| formula | space group | theory | maximum spin moment within an atomic sphere [Bohr magnetons] | mean spin-splitting energy over the uppermost 1 eV of the occupied bands [eV] | average spin splitting in the lowest 1 eV of unoccupied states [eV] | maximum current spin polarization [%] | E(best non-AM order) − E(best AM order) [meV per magnetic atom] |
|---|---|---|---|---|---|---|---|
| Co5ScP3 | Pnma | DFT (r2SCAN) | 1.28 | 0.015 | 0.015 | 7 | -11 |